First-principles data

| formula | symmetry | system | theory | remark | result |
|---|---|---|---|---|---|
| intermetallic OsPd8Au3Sn12(031) surface | P2/m | - | the study of adsorption in HSE06+D4 (starting from r2SCAN's structures) | - | H adsorption energy (HSE06+D4) -0.55 eV; S adsorption energy (HSE06+D4) -0.63 eV; HSE06+D4 adsorption energy difference (H minus S) 0.09 eV |
| calcium indium arsenide CaIn2As2 | P63/mmc | (20-21) surface plane | r2SCAN+rVV10 | may be polar | surface energy 0.88 J m-2 |
| Gd4NiSi3O13 | P63 | - | HSE06 hybrid DFT | - | calculated minimum direct energy gap 5.08 eV |
| FeNiGa4 | P4/mmm | - | r2SCAN+rVV10 | - | elastic shear modulus 66 GPa; E 166 GPa |